Computed values

Compound  Symmetry  Method  Result
C6H4BrNO  P21/c  r2SCAN with spin–orbit coupling  r2SCAN-calculated gap including spin-orbit effects 2.91 eV
VFeNi14  P4/mmm  DFT (r2SCAN)  distance between nearest nickel atoms 2.47 Å; shortest V–Ni distance 2.47 Å; shortest Fe–Ni distance 2.48 Å
C12H8ClNO2S2  P-1  hybrid DFT (HSE06)  calculated smallest direct band-gap energy E_g,dir 2.48 eV; calculated band gap including spin-orbit coupling 2.44 eV
SrAgF4  I4/mcm  DFT (r2SCAN)  total magnetic moment per atom 0.0 μ_B/atom